First-principles data

AgCu3Al6 (P3m1, trigonal), substitutional Si on the Al site (Si_Al) (site 2 of 6), 1-in-18 replacement / hybrid DFT (HSE06) / energy of substitution: 0.99 eV
haradaite (SrVSi2O7), substitutional S on the O site (S_O) (site 4 of 4), 1-in-28 replacement / r2SCAN+rVV10 (remark: doubtful: it includes the strain energy of another functional's geometry) / energy of substitution: 4.14 eV
MgAs2 (I4122), Ca substituting for Mg, 1 in 8 / hybrid DFT (HSE06) (remark: doubtful: it includes the strain energy of another functional's geometry) / energy of substitution: -0.67 eV
Co7Al12 (P-1), Ge substituting for Al (site 4 of 6), 1 in 24 / PET-OMat-S (machine-learned potential) / energy of substitution: 0.22 eV
Mg3ZnO4 (Imm2), Ga substituting for Zn, 1 in 4 / r2SCAN-L (remark: doubtful: it includes the strain energy of another functional's geometry) / energy of substitution: 1.06 eV
Sn2GeSi (Pm, monoclinic), substitutional Sb on the Sn site (Sb_Sn) (site 4 of 6), 1-in-12 replacement / PET-OMat-S (machine-learned potential) / energy of substitution: 0.39 eV
AgIn3As2S2 (P-4m2, tetragonal), substitutional Se on the As site (Se_As), 1-in-8 replacement / DFT (r2SCAN) / energy of substitution: 0.08 eV
TiMo3Se4Te4 (P3m1, trigonal), substitutional S on the Se site (S_Se) (site 2 of 4), 1-in-12 replacement / mBEEF (remark: doubtful: it includes the strain energy of another functional's geometry) / energy of substitution: -0.24 eV
stannite Cu2ZnSnSe4, substitutional Y on the Sn site (Y_Sn), 1-in-4 replacement / MACE-MPA-0 (machine-learned potential) / energy of substitution: -2.58 eV
InGa2Al3Sb6 (Cm, monoclinic), substitutional Si on the Ga site (Si_Ga) (site 2 of 2), 1-in-6 replacement / r2SCAN+rVV10 (remark: doubtful) / energy of substitution: 1.40 eV
ZrP2S6 (P42/m), C substituting for P, 1 in 8 / BLYP (remark: doubtful: it includes the strain energy of another functional's geometry) / energy of substitution: 2.42 eV
Na2LiRhH6 (Fm-3m, cubic), substitutional Pb on the Li site (Pb_Li), 1-in-4 replacement / DFT (r2SCAN) (remark: doubtful) / energy of substitution: 3.82 eV
Rb4HfTe4 (I-42m), P substituting for Te, 1 in 16 / DFT-PBEsol / energy of substitution: 2.23 eV
BaCaPtAl (R3m, rhombohedral), substitutional Sr on the Ba site (Sr_Ba), 1-in-7 replacement / DFT (r2SCAN) / energy of substitution: -0.15 eV
PbSnSe2 (P-1, triclinic), substitutional Bi on the Se site (Bi_Se) (next to 2 Pb and 4 Sn), 1-in-12 replacement / DFT-PBEsol / energy of substitution: 1.63 eV
D024 TiPd3 (P63/mmc), Ba substituting for Ti (site 2 of 2), 1 in 12 / DFT (r2SCAN) / energy of substitution: 1.91 eV
RbSO4F (P-1, triclinic), substitutional N on the O site (N_O) (site 4 of 4), 1-in-16 replacement / DFT (r2SCAN) / energy of substitution: 1.99 eV
SrCuZn3 (C2/c), Ba substituting for Sr, 1 in 6 / MACE-MPA-0 (machine-learned potential) / energy of substitution: 0.23 eV
hP12-WB2, substitutional Ir on the W site (Ir_W), 1-in-16 replacement / DFT-PBEsol / energy of substitution: 1.80 eV
ScOF (Pnma), S substituting for O, 1 in 16 / DFT-PBEsol / energy of substitution: 4.69 eV
BaGe2 (Pnma, orthorhombic), substitutional Bi on the Ge site (Bi_Ge) (site 1 of 3), 1-in-32 replacement / SG4 (remark: doubtful: it includes the strain energy of another functional's geometry) / energy of substitution: 0.41 eV
Pb7S2Se5 (C2/m), I substituting for S, 1 in 6 / rev-vdW-DF2 / energy of substitution: 0.40 eV
Hg2Zn4STe5 (P1), Cu substituting for Zn (site 4 of 4), 1 in 12 / PET-OMat-S+D3(BJ) (machine-learned potential) / energy of substitution: 0.99 eV
Nb2Fe3Co (R-3m), Pt substituting for Co, 1 in 4 / DFT-PBEsol / energy of substitution: -0.34 eV
ZrMoN2 (Pnma, orthorhombic), substitutional C on the N site (C_N) (next to 3 Mo and 3 Zr), 1-in-16 replacement / TM (remark: doubtful: it includes the strain energy of another functional's geometry) / energy of substitution: 1.03 eV
stannite Cu2CdGeSe4 (I-42m, tetragonal), substitutional Ag on the Cu site (Ag_Cu), 1-in-8 replacement / DFT (r2SCAN) / energy of substitution: 0.27 eV
Ba2NiTe4O10Cl2 (P-1, triclinic), substitutional As on the O site (As_O) (site 5 of 5), 1-in-20 replacement / r2SCAN+rVV10 / energy of substitution: 4.75 eV
ferroelectric RbH2PO4 (Fdd2), N substituting for O (next to 1 H and 1 P), 1 in 16 / WC (remark: doubtful: it includes the strain energy of another functional's geometry) / energy of substitution: 4.73 eV
Mg4IrZn (I4/m, tetragonal), substitutional Au on the Ir site (Au_Ir), 1-in-10 replacement / hybrid DFT (HSE06) (remark: doubtful) / energy of substitution: 0.22 eV
delta-Al3Ni2 (P-3m1, trigonal), substitutional Li on the Al site (Li_Al) (6-fold site), 1-in-18 replacement / r2SCAN+rVV10 / energy of substitution: 1.66 eV
TiV8Mo3 (P3m1, trigonal), substitutional W on the Mo site (W_Mo) (next to 3 Mo, 1 Ti and 12 V), 1-in-9 replacement / SevenNet-l3i5 (machine-learned potential) / energy of substitution: 0.02 eV
2H-TaSe2 (P6_3/mmc, hexagonal), substitutional Sb on the Se site (Sb_Se), 1-in-16 replacement / DFT (LDA) (remark: doubtful: it includes the strain energy of another functional's geometry) / energy of substitution: 2.05 eV